DFT results

- orthorhombic KBi₂CuS₄ (space group Cmc2₁, #36), element: Cu, temperature: 600, vacancies: 0: PET-MAD corrected by r2SCAN, by classical dynamics (remark: an upper limit) log₁₀ of the 600 K Cu self-diffusivity D* (defect-free lattice, may be an upper limit) -8.00 log₁₀ of cm²/s, log₁₀ of the MD-simulated 600 K Cu ionic conductivity σ (defect-free lattice, DFT-corrected machine-learning potential, may be an upper limit) -3.83 S/cm
- Li2MoO4 (space group Fd-3m): r²SCAN net spin moment 0.0 μB/atom
- fergusonite LaNbO₄ (space group C2/c, #15): r2SCAN+rVV10 net spin moment 0.0 μB/atom
- MgRh3H4 (space group Pm-3m), (211) surface: r2SCAN+rVV10 surface energy per unit area 1.4 J/m²
- LaPt2Ge2 (space group P4/nmm), (103) surface: r²SCAN work function φ 4.0 eV
- orthorhombic Hf₂TiSi₅As (space group Pmmn, #59): r²SCAN formation energy from the elements -0.6 eV/atom
- tetragonal UO₂(O₂) (space group I4/mmm, #139), (001) slab: band alignment in G0W0 (on r2SCAN's bands) ionization energy (G0W0) 8.87 eV, E_vac − E_CBM (G0W0, most stable face) 7.32 eV
- cubic Ni₂ZrSb (space group Fm3̄m, #225): PBE ρ 8.69 g/cm³, energy above the lowest-energy combination of other phases 147 meV atom⁻¹, cohesive energy (E_coh) 5.02 eV/atom, DOS at E_F 0.39 per eV per atom
- Na-doped SnS (10^18.6 cm⁻³) grown at 600 °C with an anion share of 0.9: r2SCAN (remark: in holes, at the solubility limit) log10 of the doping limit in cm⁻³ 20.63
- trigonal AgScSe₂ (101̄3) surface (space group P3̄m1, #164): r2SCAN+rVV10 (remark: perhaps lowered by a distortion) surface energy per unit area 0.7 J/m²
- tetragonal SrAl₄ (space group I4/mmm, #139): r2SCAN+rVV10 formation energy from the elements -0.3 eV/atom
- inverse perovskite Ba₃PbO: PBE ρ 6.28 g/cm³, energy above the lowest-energy combination of other phases -45 meV atom⁻¹, cohesive energy (E_coh) 3.73 eV/atom, DOS at E_F 0.04 per eV per atom